First-principles data

Within PBEsol with a finer k-mesh on r2SCAN+rVV10 geometries, a capacitor at V = 0 (film: wurtzite AlN (0001), both electrodes: HfN (111) with Hf termination) (8 cation planes thick, rock-salt HfN strained to fit the film, abrupt single-domain model) (remark: the same calculation in r2SCAN+rVV10 missed its lab check; includes any change in the interface's bonding) is found to have an electron barrier change ΔΦ_n upon polarization switching (away from the electrode minus toward it) of -1.50 eV.
a shorted capacitor of wurtzite AlN (0001) between VN(110) electrodes (8 cation planes thick, rock-salt VN strained to fit the film, abrupt single-domain model) was studied in PBEsol on r2SCAN+rVV10 geometries (remark: the same calculation in r2SCAN+rVV10 missed its lab check; the electrode is strained by up to 7.3%; an electrode reconstructed; includes any change in the interface's bonding), where its electron barrier change ΔΦ_n upon polarization switching (away from the electrode minus toward it) equals 0.44 eV.
a shorted capacitor of polar (Pca21) Hf0.5Zr0.5O2 (001) between Mo(110) electrodes (8 cation planes thick, ordered alloy, at -2% biaxial strain, bcc Mo strained to fit the film, abrupt single-domain model, polarization counted from cubic fluorite) was studied in PBEsol on r2SCAN+rVV10 geometries (remark: the same calculation in r2SCAN+rVV10 missed its lab check; includes any change in the interface's bonding), where its electron barrier change ΔΦ_n upon polarization switching (away from the electrode minus toward it) equals -0.07 eV.
a tetragonal P4mm KNbO3(001) slab between two TiC(001) contacts held at the same potential (16 cation planes thick, ending in NbO2 below and KO above, rock-salt TiC strained to fit the film, abrupt single-domain model, at the bottom electrode) was studied in LDA on r2SCAN+rVV10 geometries (remark: the same calculation in r2SCAN+rVV10 missed its lab check; the electrode is strained by up to 8.1%; sensitive to the k-mesh; carriers spilled into the film in r2SCAN+rVV10, so barriers and fields reflect a pinned band edge, not the interface; includes any change in the interface's bonding), where its electron barrier change ΔΦ_n upon polarization switching (away from the electrode minus toward it) equals 0.47 eV.
Within r2SCAN+rVV10, the short-circuited Ru(0001)/Pca2_1-Hf0.5Zr0.5O2(111)/Ru(0001) heterostructure (6 cation planes thick, ordered alloy, at +2% biaxial strain, hcp Ru strained to fit the film, abrupt single-domain model, polarization counted from cubic fluorite) (remark: this method missed its lab check; includes any change in the interface's bonding) is found to have an electron barrier change ΔΦ_n upon polarization switching (away from the electrode minus toward it) of -0.18 eV, an n-type Schottky barrier shift for P away from the electrode relative to P toward it, rescaled to a thick ferroelectric layer of -0.16 eV and an effective screening length λ of -0.026 Å.
an orthorhombic (Pca2_1) ZrO2(001) ferroelectric capacitor with N-terminated WN(0001) electrodes at zero bias (8 cation planes thick, NiAs-type WN strained to fit the film, abrupt single-domain model, polarization counted from cubic fluorite) was studied in PBEsol with a finer k-mesh on r2SCAN+rVV10 geometries (remark: the same calculation in r2SCAN+rVV10 missed its lab check; the electrode is strained by up to 6.8%; an electrode reconstructed; includes any change in the interface's bonding), where its electron barrier change ΔΦ_n upon polarization switching (away from the electrode minus toward it) equals -1.52 eV.
Within PBEsol with a finer k-mesh on r2SCAN+rVV10 geometries, the Al(111)/w-Al0.67Sc0.33N(0001)/Al(111) capacitor in short circuit (8 cation planes thick, ordered alloy with zigzag chains of the rarer cation, fcc Al strained to fit the film, abrupt single-domain model, with 1/3 H added for each outermost cation at its top interface, at the top electrode) (remark: the same calculation in r2SCAN+rVV10 missed its lab check; an electrode reconstructed; includes any change in the interface's bonding) is found to have an electron barrier change ΔΦ_n upon polarization switching (away from the electrode minus toward it) of 0.05 eV.
a metal-ferroelectric-metal stack of (001)-oriented P4mm PbTiO3 and Pt(001) electrodes at zero bias (9 cation planes thick, ending in TiO2, fcc Pt strained to fit the film, abrupt single-domain model) was studied in r2SCAN+rVV10 (remark: this method missed its lab check; the film is so thin that its interfaces distort its middle; a band edge is near the Fermi level in r2SCAN+rVV10, so carriers may spill into the film; includes any change in the interface's bonding), where its electron barrier change ΔΦ_n upon polarization switching (away from the electrode minus toward it) equals 0.62 eV, its n-type Schottky barrier shift for P away from the electrode relative to P toward it, rescaled to a thick ferroelectric layer equals 0.80 eV and its effective screening length λ equals 0.039 Å.
the Al(111)/w-AlN(0001)/Al(111) capacitor in short circuit (6 cation planes thick, fcc Al strained to fit the film, abrupt single-domain model) was studied in PBEsol on r2SCAN+rVV10 geometries (remark: the same calculation in r2SCAN+rVV10 missed its lab check; the film is so thin that its interfaces distort its middle; an electrode reconstructed; includes any change in the interface's bonding), where its electron barrier change ΔΦ_n upon polarization switching (away from the electrode minus toward it) equals -0.08 eV.
Within TASK on r2SCAN+rVV10 geometries, the short-circuited W(110)/Pca2_1-Hf0.5Zr0.5O2(001)/W(110) heterostructure (10 cation planes thick, ordered alloy, bcc W strained to fit the film, abrupt single-domain model, polarization counted from cubic fluorite) (remark: the same calculation in r2SCAN+rVV10 missed its lab check; includes any change in the interface's bonding) is found to have an electron barrier change ΔΦ_n upon polarization switching (away from the electrode minus toward it) of -0.42 eV.
a capacitor at V = 0 (film: wurtzite Al0.75Y0.25N (0001), both electrodes: CoSi2 (111) with Si termination) (8 cation planes thick, ordered alloy with zigzag chains of the rarer cation, fluorite-type CoSi2 strained to fit the film, abrupt single-domain model) was studied in RPBE on r2SCAN+rVV10 geometries (remark: the same calculation in r2SCAN+rVV10 missed its lab check; an electrode reconstructed; includes any change in the interface's bonding), where its electron barrier change ΔΦ_n upon polarization switching (away from the electrode minus toward it) equals -0.54 eV.
a capacitor at V = 0 (film: wurtzite Al0.67Sc0.33N (0001), both electrodes: RuAl (001) with Al termination) (8 cation planes thick, ordered alloy with zigzag chains of the rarer cation, CsCl-type RuAl strained to fit the film, abrupt single-domain model) was studied in r2SCAN+rVV10 (remark: this method missed its lab check; the electrode is strained by up to 5.5%; includes any change in the interface's bonding), where its electron barrier change ΔΦ_n upon polarization switching (away from the electrode minus toward it) equals -0.04 eV, its n-type Schottky barrier shift for P away from the electrode relative to P toward it, rescaled to a thick ferroelectric layer equals -0.04 eV and its effective screening length λ equals -0.002 Å.
an orthorhombic (Pca2_1) ZrO2(111) ferroelectric capacitor with N-terminated MoN(0001) electrodes at zero bias (6 cation planes thick, NiAs-type MoN strained to fit the film, abrupt single-domain model, polarization counted from cubic fluorite) was studied in PBEsol on r2SCAN+rVV10 geometries (remark: the same calculation in r2SCAN+rVV10 missed its lab check; an electrode reconstructed; includes any change in the interface's bonding), where its electron barrier change ΔΦ_n upon polarization switching (away from the electrode minus toward it) equals 0.25 eV.
Within r2SCAN+rVV10, a short-circuited capacitor of tetragonal P4mm BaTiO3(001) with Ir-terminated IrAl(001) electrodes (16 cation planes thick, ending in TiO2 below and BaO above, CsCl-type IrAl strained to fit the film, abrupt single-domain model, at the bottom electrode) (remark: this method missed its lab check; the electrode is strained by up to 6.2%; carriers spilled into the film in r2SCAN+rVV10, so barriers and fields reflect a pinned band edge, not the interface; includes any change in the interface's bonding) is found to have an electron barrier change ΔΦ_n upon polarization switching (away from the electrode minus toward it) of 0.49 eV, an n-type Schottky barrier shift for P away from the electrode relative to P toward it, rescaled to a thick ferroelectric layer of 0.47 eV and an effective screening length λ of 0.061 Å.
Within spin-polarized r2SCAN+rVV10 on geometries relaxed without spin, a shorted capacitor of tetragonal (P4mm) PbTiO3 (001) between SrO-ended SrRuO3(001) electrodes (17 cation planes thick, ending in TiO2, cubic perovskite SrRuO3 strained to fit the film, abrupt single-domain model, with Zr in place of all the outermost cations at its top interface, at the top electrode) (remark: the same calculation in r2SCAN+rVV10 missed its lab check; sensitive to spin; a band edge is near the Fermi level in r2SCAN+rVV10, so carriers may spill into the film; carriers spilled into the film in r2SCAN+rVV10, so barriers and fields reflect a pinned band edge, not the interface; includes any change in the interface's bonding) is found to have an electron barrier change ΔΦ_n upon polarization switching (away from the electrode minus toward it) of 0.60 eV.
the Ta(110)/w-GaN(0001)/Ta(110) capacitor in short circuit (8 cation planes thick, bcc Ta strained to fit the film, single domain) was studied in r2SCAN+rVV10 (remark: this method missed its lab check; an interface reacted; carriers spilled into the film in r2SCAN+rVV10, so barriers and fields reflect a pinned band edge, not the interface; includes any change in the interface's bonding), where its electron barrier change ΔΦ_n upon polarization switching (away from the electrode minus toward it) equals -1.45 eV, its n-type Schottky barrier shift for P away from the electrode relative to P toward it, rescaled to a thick ferroelectric layer equals -1.37 eV and its effective screening length λ equals -0.045 Å.
Within PBEsol on r2SCAN+rVV10 geometries, a shorted SrIrO3(001)/PbTiO3(001)/SrIrO3(001) MFM stack (tetragonal P4mm ferroelectric, SrO electrode termination) (17 cation planes thick, ending in TiO2, cubic perovskite SrIrO3 strained to fit the film, abrupt single-domain model) (remark: the same calculation in r2SCAN+rVV10 missed its lab check; carriers spilled into the film in r2SCAN+rVV10, so barriers and fields reflect a pinned band edge, not the interface; includes any change in the interface's bonding) is found to have an electron barrier change ΔΦ_n upon polarization switching (away from the electrode minus toward it) of 1.25 eV.
an orthorhombic (Pca2_1) HfO2(111) ferroelectric capacitor with W-terminated WN(0001) electrodes at zero bias (6 cation planes thick, NiAs-type WN strained to fit the film, abrupt single-domain model, polarization counted from cubic fluorite) was studied in RPBE on r2SCAN+rVV10 geometries (remark: the same calculation in r2SCAN+rVV10 missed its lab check; the electrode is strained by up to 5.0%; includes any change in the interface's bonding), where its electron barrier change ΔΦ_n upon polarization switching (away from the electrode minus toward it) equals -0.67 eV.
a shorted SrVO3(001)/PbTiO3(001)/SrVO3(001) MFM stack (tetragonal P4mm ferroelectric, SrO electrode termination) (17 cation planes thick, ending in TiO2, cubic perovskite SrVO3 strained to fit the film, abrupt single-domain model) was studied in PBEsol on r2SCAN+rVV10 geometries (remark: the same calculation in r2SCAN+rVV10 missed its lab check; sensitive to spin; carriers spilled into the film in r2SCAN+rVV10, so barriers and fields reflect a pinned band edge, not the interface; includes any change in the interface's bonding), where its electron barrier change ΔΦ_n upon polarization switching (away from the electrode minus toward it) equals 1.16 eV.
Within PBEsol on r2SCAN+rVV10 geometries, a shorted capacitor of wurtzite AlN (0001) between W(110) electrodes (6 cation planes thick, bcc W strained to fit the film, abrupt single-domain model) (remark: the same calculation in r2SCAN+rVV10 missed its lab check; the film is so thin that its interfaces distort its middle; includes any change in the interface's bonding) is found to have an electron barrier change ΔΦ_n upon polarization switching (away from the electrode minus toward it) of -0.84 eV.
a shorted capacitor of wurtzite AlN (0001) between Nb-ended NbN(111) electrodes (8 cation planes thick, rock-salt NbN strained to fit the film, abrupt single-domain model) was studied in LDA on r2SCAN+rVV10 geometries (remark: the same calculation in r2SCAN+rVV10 missed its lab check; an electrode reconstructed; includes any change in the interface's bonding), where its electron barrier change ΔΦ_n upon polarization switching (away from the electrode minus toward it) equals 0.49 eV.
Within RPBE on r2SCAN+rVV10 geometries, the Rh(111)/w-AlN(0001)/Rh(111) capacitor in short circuit (8 cation planes thick, fcc Rh strained to fit the film, abrupt single-domain model) (remark: the same calculation in r2SCAN+rVV10 missed its lab check; includes any change in the interface's bonding) is found to have an electron barrier change ΔΦ_n upon polarization switching (away from the electrode minus toward it) of 0.06 eV.
Within TASK on r2SCAN+rVV10 geometries, the short-circuited Ru(0001)/Pca2_1-ZrO2(111)/Ru(0001) heterostructure (6 cation planes thick, hcp Ru strained to fit the film, abrupt single-domain model, polarization counted from cubic fluorite) (remark: the same calculation in r2SCAN+rVV10 missed its lab check; includes any change in the interface's bonding) is found to have an electron barrier change ΔΦ_n upon polarization switching (away from the electrode minus toward it) of -0.24 eV.
Within PBEsol on r2SCAN+rVV10 geometries, the short-circuited Nb(110)/Pca2_1-ZrO2(001)/Nb(110) heterostructure (8 cation planes thick, bcc Nb strained to fit the film, abrupt single-domain model, polarization counted from cubic fluorite) (remark: the same calculation in r2SCAN+rVV10 missed its lab check; includes any change in the interface's bonding) is found to have an electron barrier change ΔΦ_n upon polarization switching (away from the electrode minus toward it) of 0.24 eV.
the Pt(111)/w-Al0.67Sc0.33N(0001)/Pt(111) capacitor in short circuit (16 cation planes thick, ordered alloy with zigzag chains of the rarer cation, fcc Pt strained to fit the film, abrupt single-domain model) was studied in LDA on r2SCAN+rVV10 geometries (remark: the same calculation in r2SCAN+rVV10 missed its lab check; includes any change in the interface's bonding), where its electron barrier change ΔΦ_n upon polarization switching (away from the electrode minus toward it) equals -0.29 eV.
a zero-bias (short-circuit) wurtzite AlN(0001) capacitor with two SrO-terminated SrRuO3(001) contacts (8 cation planes thick, cubic perovskite SrRuO3 strained to fit the film, abrupt single-domain model) was studied in TASK on r2SCAN+rVV10 geometries (remark: the same calculation in r2SCAN+rVV10 missed its lab check; an electrode reconstructed; carriers spilled into the film in r2SCAN+rVV10, so barriers and fields reflect a pinned band edge, not the interface; includes any change in the interface's bonding), where its electron barrier change ΔΦ_n upon polarization switching (away from the electrode minus toward it) equals 5.47 eV.
Within PBEsol with a finer k-mesh on r2SCAN+rVV10 geometries, a short-circuited capacitor of tetragonal P4mm BaTiO3(001) with Ru-terminated RuAl(001) electrodes (17 cation planes thick, ending in BaO, CsCl-type RuAl strained to fit the film, abrupt single-domain model) (remark: the same calculation in r2SCAN+rVV10 missed its lab check; the electrode is strained by up to 5.9%; carriers spilled into the film in r2SCAN+rVV10, so barriers and fields reflect a pinned band edge, not the interface; includes any change in the interface's bonding) is found to have an electron barrier change ΔΦ_n upon polarization switching (away from the electrode minus toward it) of 0.17 eV.
Within TASK on r2SCAN+rVV10 geometries, the short-circuited Ta(110)/Pca2_1-HfO2(001)/Ta(110) heterostructure (8 cation planes thick, bcc Ta strained to fit the film, abrupt single-domain model, polarization counted from cubic fluorite) (remark: the same calculation in r2SCAN+rVV10 missed its lab check; includes any change in the interface's bonding) is found to have an electron barrier change ΔΦ_n upon polarization switching (away from the electrode minus toward it) of -0.51 eV.
Within PBEsol on r2SCAN+rVV10 geometries, a shorted capacitor of wurtzite Al0.75Y0.25N (0001) between Ta-ended TaN(111) electrodes (8 cation planes thick, ordered alloy with zigzag chains of the rarer cation, rock-salt TaN strained to fit the film, abrupt single-domain model) (remark: the same calculation in r2SCAN+rVV10 missed its lab check; the electrode is strained by up to 7.8%; an electrode reconstructed; includes any change in the interface's bonding) is found to have an electron barrier change ΔΦ_n upon polarization switching (away from the electrode minus toward it) of -0.37 eV.
a shorted capacitor of polar (Pca21) ZrO2 (001) between Pd(111) electrodes (8 cation planes thick, fcc Pd strained to fit the film, abrupt single-domain model, polarization counted from cubic fluorite) was studied in RPBE on r2SCAN+rVV10 geometries (remark: the same calculation in r2SCAN+rVV10 missed its lab check; the electrode is strained by up to 5.9%; includes any change in the interface's bonding), where its electron barrier change ΔΦ_n upon polarization switching (away from the electrode minus toward it) equals -0.30 eV.
a short-circuited capacitor of tetragonal P4mm PbTiO3(001) with Ru-terminated RuAl(001) electrodes (17 cation planes thick, ending in PbO, CsCl-type RuAl strained to fit the film, abrupt single-domain model) was studied in r2SCAN+rVV10 (remark: this method missed its lab check; the electrode is strained by up to 8.0%; includes any change in the interface's bonding), where its electron barrier change ΔΦ_n upon polarization switching (away from the electrode minus toward it) equals -0.19 eV, its n-type Schottky barrier shift for P away from the electrode relative to P toward it, rescaled to a thick ferroelectric layer equals -0.18 eV and its effective screening length λ equals -0.009 Å.
Within RPBE on r2SCAN+rVV10 geometries, a shorted capacitor of tetragonal (P4mm) BaTiO3 (001) between Pt(001) electrodes (13 cation planes thick, ending in TiO2, fcc Pt strained to fit the film, abrupt single-domain model) (remark: the same calculation in r2SCAN+rVV10 missed its lab check; carriers spilled into the film in r2SCAN+rVV10, so barriers and fields reflect a pinned band edge, not the interface; includes any change in the interface's bonding) is found to have an electron barrier change ΔΦ_n upon polarization switching (away from the electrode minus toward it) of 0.48 eV.